Task: estimate the PBEsol result for LaRhZn [P-62m].
Answer: electronic DOS in a window of about ±0.2 eV centered on the Fermi energy 0.500 states/eV per atom

Q: What does TASK give for changchengite (BiIrS) (ε_[001] = -1.2%, uniaxial) (remark: doubtful)?
A: The harmonic mean of the directional hole effective masses is 0.393 m₀.

Task: estimate the PBEsol result for Bi<sub>2</sub>AuK<sub>2</sub>Cs<sub>3</sub> [R-3m, No. 166].
Answer: average volume per atom 41.6 A^3/atom

Task: estimate the r²SCAN+D3(BJ) result for tetragonal CHN [I4mm, No. 107] (pressure: 0.5 GPa).
Answer: lowest zone-center optical phonon frequency (negative if imaginary) 232.2 cm-1

Q: What does TM give for Pt<sub>3</sub>AuY<sub>2</sub> [P4mm, No. 99] (remark: doubtful)?
A: The electronic DOS in a window of about ±0.2 eV centered on the Fermi energy is 0.417 states/eV per atom.

Q: What does PBEsol give for Hf4MoSi3 [I4/mcm]?
A: The average volume per atom is 16.9 A^3/atom.

Task: estimate the r2SCAN result for AgPt<sub>2</sub>Ru<sub>3</sub> [Cm, No. 8] (+0.5% equibiaxial strain in (001)).
Answer: electronic DOS in a window of about ±0.2 eV centered on the Fermi energy 1.106 states/eV per atom, elastic strain energy 1.095 meV/atom and half-trace of the in-plane stress tensor (compression negative) 2.353 GPa

Q: What does PBEsol give for VAu4 [C2/m] (-2.4% biaxial strain in the (001) plane)?
A: The average volume per atom is 16.1 A^3/atom.

Q: What does rev-vdW-DF2 give for AlGa<sub>7</sub>Te<sub>3</sub>Se<sub>5</sub> [P3m1, No. 156] (pressure: 4 GPa)?
A: The average volume per atom is 24.4 A^3/atom.

Q: What does PET-OMat-S (machine-learned potential) give for Hg<sub>3</sub>S<sub>2</sub>Te [Cm, No. 8]?
A: The average volume per atom is 30.1 A^3/atom.

Task: estimate the PET-OMat-S (machine-learned potential) result for In<sub>2</sub>BP<sub>2</sub>As [I-4m2, No. 119].
Answer: average volume per atom 21.5 A^3/atom

Q: What does r2SCAN give for AlIn<sub>4</sub>N<sub>5</sub> [Cm, No. 8] (-0.5% equibiaxial strain in (001))?
A: The d<sub>max</sub> from In to its first coordination shell is 2.188 angstrom and the lattice strain Δd/d<sub>0</sub> of the (001) planes is 0.524 %.